DFT results

Compound, Space group, Theory, Remark, Highest zone-center phonon frequency [cm-1]
InGa3N3Sb, Pmm2, PET-OMat-S (machine-learned potential), without LO-TO splitting, 585